DFT results

PBEsol gives AlTeS in P2₁/c (on the lattice of InTeS) a R at 589 nm of 26.07 %, a refractive index at 589 nm of 1.545, an imaginary part of the refractive index at 589 nm of 1.372, a refractive index at 193 nm of 1.740 and an imaginary part of the refractive index at 193 nm of 2.131.

PBEsol predicts that Sc₃As₂Se in P3̄m1 (+0.5% uniaxial strain along [11-20]) has a R at 589 nm of 35.84 %, a refractive index at 589 nm of 3.285, an imaginary part of the refractive index at 589 nm of 1.456, a refractive index at 193 nm of 1.848 and an imaginary part of the refractive index at 193 nm of 2.014.

PBEsol gives Cr7Sn in Pm-3 (on the lattice of Cr7Ge) a R at 589 nm of 66.93 %, a refractive index at 589 nm of 3.884, an imaginary part of the refractive index at 589 nm of 4.809, a refractive index at 193 nm of 1.108 and an imaginary part of the refractive index at 193 nm of 2.514.

PBEsol gives CuO (copper(II) oxide) in P6₃mc a R at 589 nm of 40.16 %, a refractive index at 589 nm of 1.189, an imaginary part of the refractive index at 589 nm of 1.777, a refractive index at 193 nm of 1.688 and an imaginary part of the refractive index at 193 nm of 0.629. In the lab, CuO (C2/c) shows a refractive index of 2.63 (at 589 nm, 298 K).

WC gives beta′-TaRu (+1% biaxial strain in the (100) plane, other dimensions held) a R at 589 nm of 53.41 %, a refractive index at 589 nm of 4.458, an imaginary part of the refractive index at 589 nm of 2.913, a refractive index at 193 nm of 1.091 and an imaginary part of the refractive index at 193 nm of 3.040.

PBEsol predicts that Pd₃C in P6₃22 has a R at 589 nm of 49.40 %, an imaginary part of the refractive index at 589 nm of 2.752 and an imaginary part of the refractive index at 193 nm of 1.835.

rMS-RPBEl gives Mn₂FeGaN in P4/mmm a R at 589 nm of 39.54 %, a refractive index at 589 nm of 3.358, an imaginary part of the refractive index at 589 nm of 1.795, a refractive index at 193 nm of 1.305 and an imaginary part of the refractive index at 193 nm of 2.269.

PBEsol gives BaLaTi₂N₅ in P4/mmm a R at 589 nm of 28.70 %, a refractive index at 589 nm of 2.941, an imaginary part of the refractive index at 589 nm of 0.984, a refractive index at 193 nm of 2.006 and an imaginary part of the refractive index at 193 nm of 1.215.